Simulation summary

Zr6MnZn5 [Immm], (013) surface, nonmagnetic calculation by r2SCAN meta-GGA => vacuum work function 3.55 eV
ZnGa2GeN4 [I-42m] by ensemble Monte Carlo (on r²SCAN's valleys corrected by HSE06) => percentage fall in electron velocity from its maximum on doubling the field 33 %, electron peak velocity v_peak 3.11 10⁷ cm/s, field strength at which the electron drift velocity rises to 90% of its maximum 130 kV/cm, Monte Carlo electron mobility along the field 1800 cm² V⁻¹ s⁻¹, electric field at peak electron drift velocity 180 kV/cm, mean electron energy ⟨E⟩ (F = 100 kV/cm) 0.126 eV
double perovskite La2MgGeO6 by Boltzmann equation in r²SCAN+rVV10 => proportion of κ_L due to wave-like phonon tunnelling at 300 K (Boltzmann equation, r2SCAN) 11.17 %, max/min LTC anisotropy at 300 K (DFT-r2SCAN + BTE) 1.35, lowest principal lattice thermal conductivity at 300 K from the phonon Boltzmann equation with r2SCAN force constants 3.04 W/(m K), mean relative phonon linewidth at 300 K (BTE, r2SCAN) 2.67 %, average κ_L at 300 K (BTE, r2SCAN) 3.39 W/(m K)
Mg3TaIr4 [P4/mmm] by r2SCAN meta-GGA => mass per unit volume 14.20 g/cm³, formation energy ΔE_cp relative to the most competing phases -30 meV per atom, cohesive energy E_c 5.81 eV atom⁻¹, density of states at the Fermi energy 0.22 per eV per atom